r²SCAN ΔSCF on r²SCAN+rVV10 geometries gives a C atom (in a molecule with no bond to the surface; bonded to H and 2 C; one of 5 alike) of intact adsorbed aniline on amorphous SiO2 surface at a coverage of 4.1 OH per nm² (coverage 0.69 per nm²) (remark: not checked against measurements; one small patch, and a learned potential made the glass; the surface is metastable, as it has a lower form) a core-level C 1s binding-energy shift (relative to C bonded to H and 2 C in gaseous aniline, 1.39 and 1.39 Å from its heavy neighbours) of -0.10 eV, an initial-state part of the C 1s shift (relative to C bonded to H and 2 C in gaseous aniline, 1.39 and 1.39 Å from its heavy neighbours) of 0.66 eV and a final-state (screening) part of the C 1s shift (relative to C bonded to H and 2 C in gaseous aniline, 1.39 and 1.39 Å from its heavy neighbours) of -0.76 eV.